DFT results

transition-state theory on optB88-vdW//r2SCAN+rVV10 gives the reaction HfCl4 → HfCl3* + Cl* at a full inhibitor layer of 1-hexene (bound by BuCHCH2 → C6H11* + ½ H2; 4.4 per nm²) on bare Ru(0001) (1.57 nm² cell, gas at 10 Pa) (remark: not checked against measurements; from a constrained structure, not a true saddle; the inhibitors move aside, over an unknown barrier; the top may be a constrained point on the way into the layer; with estimated vibrations) an Arrhenius activation energy of the reaction from the adsorbed state at 250 °C of 1.36 eV, a decadic logarithm of the rate coefficient in s⁻¹ for reaction out of the adsorbed state at 250 °C of -0.7, a log10 of the reverse rate constant in s⁻¹ at 250 °C of 3.6 and a log10(forward TOF / s⁻¹) at 250 °C, without the back reaction of -7.7. transition-state theory on rev-vdW-DF2//r2SCAN+rVV10 gives the reaction O-H* + HfCl4 → O-HfCl3* + HCl at a full inhibitor layer of pinacolborane (bound by HBpin + H* → BC6H12O2* + H2; 3.3 per nm²), less one molecule per cell, on amorphous HfO2 with 6.7 OH per nm² (1.19 nm² cell, gas at 10 Pa) (remark: not checked against measurements; from a constrained structure, not a true saddle; one patch of a glass that a learned potential made; the rate leaves out the wait in a deeper state, so may be far too fast; the top may be a constrained point on the way into the layer; with estimated vibrations) an Arrhenius activation energy of the reaction from the adsorbed state at 250 °C of 0.24 eV, a decadic logarithm of the rate coefficient in s⁻¹ for reaction out of the adsorbed state at 250 °C of 10.1, a log10 of the reverse rate constant in s⁻¹ at 250 °C of 8.3 and a log10 of the reaction probability per surface collision at 250 °C of -2.4. transition-state theory on rev-vdW-DF2//r2SCAN+rVV10 gives the reaction Ru(tmm)(CO)3 → Ru(tmm)(CO)2* + CO* (Ru(tmm)(CO)3 = tricarbonyl(trimethylenemethane)ruthenium) at a full inhibitor layer of (dimethylamino)dimethyl(octyl)silane (bound by SiMe2(nOct)(NMe2) → SiC12H28N* + ½ H2; 1.1 per nm²) on bare TiN(100) (1.78 nm² cell, gas at 10 Pa) (remark: not checked against measurements; from a constrained structure, not a true saddle; other bonds change too; the top may be a constrained point on the way into the layer; with estimated vibrations) an Arrhenius activation energy of the reaction from the adsorbed state at 250 °C of 1.00 eV, a decadic logarithm of the rate coefficient in s⁻¹ for reaction out of the adsorbed state at 250 °C of 1.6, a log10 of the reverse rate constant in s⁻¹ at 250 °C of 1.6 and a log10(forward TOF / s⁻¹) at 250 °C, without the back reaction of -8.7. transition-state theory on optB88-vdW//r2SCAN+rVV10 gives the reaction MoCp2H2 → MoH(C5H5)2* + H* (MoCp2H2 = bis(cyclopentadienyl)dihydridomolybdenum) at a full inhibitor layer of aniline (bound by aniline → C6H6N* + ½ H2; 2.7 per nm²), less one molecule per cell, on bare W(110) (1.48 nm² cell, gas at 10 Pa) (remark: not checked against measurements; from a constrained structure, not a true saddle; with estimated vibrations) an Arrhenius activation energy of the reaction from the adsorbed state at 250 °C of 0.65 eV, a decadic logarithm of the rate coefficient in s⁻¹ for reaction out of the adsorbed state at 250 °C of 6.8 and a log10 of the reaction probability per surface collision at 250 °C of 0.0. transition-state theory on r2SCAN+rVV10 gives the reaction Ru(tmm)(CO)3 → Ru(tmm)(CO)2* + CO* (Ru(tmm)(CO)3 = tricarbonyl(trimethylenemethane)ruthenium) at a full inhibitor layer of butyl(dimethylamino)dimethylsilane (bound by SiMe2(nBu)(NMe2) → SiC8H20N* + ½ H2; 1.3 per nm²), less one molecule per cell, on clean Cu(111) surface (1.48 nm² supercell, gas pressure 10 Pa) (remark: not checked against measurements; with estimated vibrations) an Arrhenius activation energy of the reaction from the adsorbed state at 250 °C of 0.46 eV, a base-10 logarithm of the Arrhenius A factor for reaction from the adsorbed precursor state in s⁻¹ at 250 °C of 13.1, a decadic logarithm of the rate coefficient in s⁻¹ for reaction out of the adsorbed state at 250 °C of 8.7, a log10 of the reverse rate constant in s⁻¹ at 250 °C of 4.4 and a log10(forward TOF / s⁻¹) at 250 °C, without the back reaction of 4.2. transition-state theory on optB88-vdW//r2SCAN+rVV10 predicts that the reaction Si-H* + GeCl4 → Si-Cl* + GeHCl3 on (110) face of silicon in which every outermost atom carries one hydrogen atom (1.25 nm² supercell, gas pressure 10 Pa) (remark: r2SCAN+rVV10 missed its lab check on sticking probabilities) has an Arrhenius activation energy of the reaction from the adsorbed state at 250 °C of 1.62 eV, a decadic logarithm of the rate coefficient in s⁻¹ for reaction out of the adsorbed state at 250 °C of -3.5, a log10 of the reverse rate constant in s⁻¹ at 250 °C of -7.8 and a log10 of the reaction probability per surface collision at 250 °C of -16.2. transition-state theory on HSE06-D3(BJ)//r2SCAN+rVV10 gives the reaction O-H* + ZrCp(NMe2)3 → O-Zr(C5H5)(NMe2)2* + HNMe2 (ZrCp(NMe2)3 = (cyclopentadienyl)tris(dimethylamido)zirconium) at a full inhibitor layer of (dimethylamino)trimethylsilane (bound by SiMe3(NMe2) + H* → SiC3H9* + C2H7N; 2.8 per nm²), less one molecule per cell, on a-SiO2 with a surface OH coverage of 4.1 per nm² (1.45 nm² supercell, gas pressure 10 Pa) (remark: not checked against measurements; an unconfirmed saddle; one patch of a glass that a learned potential made; the slab has a lower form; with estimated vibrations) an Arrhenius activation energy of the reaction from the adsorbed state at 250 °C of 0.19 eV, a decadic logarithm of the rate coefficient in s⁻¹ for reaction out of the adsorbed state at 250 °C of 9.9, a log10 of the reverse rate constant in s⁻¹ at 250 °C of 10.8 and a log10 of the reaction probability per surface collision at 250 °C of -2.0. transition-state theory on r2SCAN+rVV10 gives the reaction MoO2Cl2 → MoOCl2* + O* at a full inhibitor layer of ethanol (bound by EtOH → C2H5O* + H*; 5.1 per nm²) on clean C54-TiSi2(001) (1.57 nm² supercell, gas pressure 10 Pa) (remark: not checked against measurements; from a constrained structure, not a true saddle; the inhibitors move aside, over an unknown barrier; the slab has a lower form; the top may be a constrained point on the way into the layer; with estimated vibrations) an Arrhenius activation energy of the reaction from the adsorbed state at 400 °C of 0.25 eV, a base-10 logarithm of the Arrhenius A factor for reaction from the adsorbed precursor state in s⁻¹ at 400 °C of 10.8, a decadic logarithm of the rate coefficient in s⁻¹ for reaction out of the adsorbed state at 400 °C of 8.9, a log10 of the reverse rate constant in s⁻¹ at 400 °C of -1.5 and a log10(forward TOF / s⁻¹) at 400 °C, without the back reaction of -0.3. transition-state theory on optB88-vdW//r2SCAN+rVV10 predicts that the reaction Ru(EtCp)* + H2 → RuH* + EtCpH on amorphous WO3 with 4.1 OH per nm² (a model of tungsten's native oxide), carrying the product of O-H* + Ru(EtCp)(dmpd) → O-Ru(EtCp)* + Hdmpd (1.46 nm² supercell, gas pressure 10 Pa) (remark: not checked against measurements; a lower path may exist; one patch of a glass that a learned potential made; the precursor's own reaction is doubtful; with estimated vibrations) has an Arrhenius activation energy of the reaction from the adsorbed state at 250 °C of 1.04 eV, a decadic logarithm of the rate coefficient in s⁻¹ for reaction out of the adsorbed state at 250 °C of 3.1, a log10 of the reverse rate constant in s⁻¹ at 250 °C of 8.1 and a log10(forward TOF / s⁻¹) at 250 °C, without the back reaction of -4.6. transition-state theory on r2SCAN+rVV10 predicts that the reaction MoO2Cl2 → MoOCl2* + O* at a full inhibitor layer of aniline (bound by aniline → C6H6N* + H*; 2.7 per nm²), less one molecule per cell, on bare NiSi(010) surface, indexed in Pnma with b as the shortest axis (1.13 nm² supercell, gas pressure 10 Pa) (remark: not checked against measurements; the slab has a lower form; with estimated vibrations) has an Arrhenius activation energy of the reaction from the adsorbed state at 400 °C of 0.92 eV, a base-10 logarithm of the Arrhenius A factor for reaction from the adsorbed precursor state in s⁻¹ at 400 °C of 13.2, a decadic logarithm of the rate coefficient in s⁻¹ for reaction out of the adsorbed state at 400 °C of 6.3, a log10 of the reverse rate constant in s⁻¹ at 400 °C of 10.6 and a log10(forward TOF / s⁻¹) at 400 °C, without the back reaction of 4.2.